First-principles data

HSE06 gives AlZnPtRu (space group #216) (remark: without LO-TO splitting) a highest zone-center phonon frequency of 306 cm⁻¹.
SevenNet-l3i5 (machine-learned potential) predicts that NbB$_{4}$ (space group #194) has a formation energy of -0.25 eV per atom.
LDA predicts that rutile SnO2 (space group P42/mnm) (+1% biaxial strain in the (100) plane) has a computed smallest direct gap of 0.559 eV. When SnO2 (P42/mnm) is measured, the band gap is 3.6 eV (n-type).
PBEsol+D3(BJ) gives Cu$_{2}$SnS$_{3}$ (dicopper tin trisulfide) (space group #44) (-1% biaxial strain in the (001) plane) a density of states within about 0.2 eV of the Fermi level of 0.060 states/eV per atom.
PBEsol gives Ta$_{2}$W (space group #2) a volume of 16.9 Å³ per atom.
HISS gives RuLu$_{2}$LiO$_{6}$ (space group #14) a volume of 10.8 Å³ per atom.
PBEsol gives Mo$_{2}$CrNa$_{3}$O$_{6}$ (space group #12) (remark: not the ground state) an elastic Debye temperature of 579.0 K.
r2SCAN predicts that Ba$_{2}$KSbO$_{5}$ (space group #71) (on the lattice of KBa2BiO5) has a computed band gap of 2.79 eV.